Simulation summary

[scalar-relativistic ωB97M-V] isolated Mg⁰–Pd⁰ atom pair, lowest electronic state found, classical scattering by the repulsive part of the potential, by centre-of-mass energy (remark: not checked against measurements): momentum-transfer cross section (at 100 eV) = 3.58 Å², momentum-transfer cross section (at 300 eV) = 2.13 Å², momentum-transfer cross section (at 1000 eV) = 1.05 Å², momentum-transfer cross section (at 3000 eV) = 0.503 Å²
[DD-r²SCAN] MgO (Fm-3m), Os on Mg's site, in its lowest form at each charge (remark: not checked against measurements): relaxation volume (charge 0) = 2.3 Å³, slope of the formation energy with tensile biaxial strain in the (001) plane (charge 0) = -37 meV/%, slope of the formation energy with tensile strain under uniaxial stress along [110] (charge 0) = -17 meV/%
[r²SCAN] amorphous Ga-Zn oxide (Ga:Zn = 5:1), O atom (bonded to 1 Ga and 2 Zn; 3.33 Å from the defect) at interstitial H (charge +1; as a hydroxyl; nearest metals Ga at 2.5 Å, Zn at 2.6 Å, Ga at 2.8 Å, Ga at 3.4 Å and Zn at 3.5 Å) (remark: not checked against measurements; a learned potential made the glass; includes a lasting rearrangement of the glass; without the cell's charged background, about 0.2 eV higher per unit of positive charge; with the core hole its sign may differ): initial-state O 1s binding-energy shift (relative to its element's mean in the defect-free film) = -0.81 eV, initial-state O 1s binding-energy shift (relative to the same atom without the defect) = -0.21 eV
[r²SCAN+rVV10] 5-layer stack of MoS2 in AbA CaC AbA BaB AcA stacking, sites lettered from the bottom, anions in capitals (remark: not checked against measurements): mean electrostatic potential at layer 2's atoms minus layer 1's (from the bottom) = 61.9 mV, electron transfer upward from layer 1 to layer 2 = -1.82 ×10¹² cm⁻², mean electrostatic potential at layer 3's atoms minus layer 2's (from the bottom) = -55.7 mV, electron transfer upward from layer 2 to layer 3 = 1.80 ×10¹² cm⁻², mean electrostatic potential at layer 4's atoms minus layer 3's (from the bottom) = -1.2 mV, electron transfer upward from layer 3 to layer 4 = -0.05 ×10¹² cm⁻²
[rev-vdW-DF2] the transition state for diffusion of N into the Cu(100) surface, 1.7 N atoms/nm², between its most stable site on the surface and that up to 2.15 Å deep: largest displacement of a host atom = 0.78 Å, strain energy of the host lattice = 0.77 eV
[HSE06-D3//r²SCAN+rVV10] atomic Cl adsorbed on hydroxylated bixbyite In2O3(111), with 3.4 bridging OH per nm², coverage 0.56 per nm² (remark: not checked against measurements; the program warned about an electronic state; a self-trapped state could be lower; the gap nearly closes, so it's sensitive to the cell and method): adsorption energy (negative if bound) = -0.85 eV, adsorption energy (against half a free Cl2 molecule) = 0.46 eV
[RPBE ΔSCF on r²SCAN+rVV10 geometries] Ru(0001) surface with a 1/4 ML p(2×2) oxygen adlayer in hcp hollow sites, C atom (in CH3; bonded to 3 H, and to 3 Ru of the surface) of reacted AlHMe2 (split into CH4Al (on O and Ru) and CH3 (on Ru)), coverage 0.99 per nm² (remark: its lab check passed, but had no case like this; other products may be lower): core-level C 1s binding energy (from the Fermi level, calibrated to one measured line) = 283.97 eV
[HSE] ordered PbZr₀.₅Ti₀.₅O₃ (R3m, no. 160), molybdenum-on-lead substitution, on the 3a site with 9 O neighbours at a mean 2.77 Å, with the pure elements as reservoirs (remark: a lower state may be missing; a hybrid suits this metal reservoir poorly; not checked against measurements): formation energy with Fermi level at valence band top (charge -2) = 7.99 eV, formation energy with Fermi level at valence band top (charge -4) = 14.84 eV